{"compound": "orthorhombic Th₃AsSe₂ (103) surface", "space_group": "Immm", "method": "DFT-r2SCAN", "adsorption energy of whole CO in r2SCAN [eV]": -1.73}
{"compound": "monoclinic BaLaNi₄In₄ (100) surface", "space_group": "P2/m", "method": "DFT-r2SCAN", "adsorption energy of whole CO in r2SCAN [eV]": -1.65}